According to r²SCAN, PSbSr₂Zn (space group #36) has an electronic permittivity of 8.62, a lowest optical vibration at Γ of 55 cm⁻¹, a highest vibration at Γ, with the longitudinal shift of 329 cm⁻¹, a lowest polar vibration of 55 cm⁻¹ and a static birefringence of 0.248.
According to r²SCAN, BNOSr (space group #14) has an electronic permittivity of 3.55, a lowest optical vibration at Γ of 48 cm⁻¹, a highest vibration at Γ, with the longitudinal shift of 1345 cm⁻¹ and a mean frequency of the polar vibrations of 180 cm⁻¹.
According to HSE06, on the structure from r2SCAN+U, Li₄Mo₃O₈ (space group #5) has an electronic permittivity of 5.03.
According to r2SCAN0, Ba3Y4O9 (space group R32) has an electronic permittivity of 3.54, a lowest optical vibration at Γ of 10 cm⁻¹ and a highest vibration at Γ, with the longitudinal shift of 684 cm⁻¹.